Simulation summary

## filled β-cristobalite-type CsTaN2
r2SCAN results
magnetic moment per atom: 0.0 Bohr magnetons per atom

## Pb7O4(BO3)Br3 [#15]
r2SCAN results
magnetic moment per atom: 0.0 Bohr magnetons per atom

## Lu5Ir2 [#15]
r2SCAN+rVV10 results
magnetic moment per atom: 0.0 Bohr magnetons per atom

## ThAg2Hg [#225]
PBEsol results
magnetic moment per atom: 0.0 Bohr magnetons per atom

## Cu4MgS3 [#215]
HSE06 results
magnetic moment per atom: 0.1 Bohr magnetons per atom

## TaH (tantalum monohydride) [#186]
r2SCAN results
magnetic moment per atom: 0.0 Bohr magnetons per atom

## Sr3Cd2 [#127]
r2SCAN results
magnetic moment per atom: 0.0 Bohr magnetons per atom

## SrSn2 [P-3m1]
r2SCAN results
magnetic moment per atom: 0.0 Bohr magnetons per atom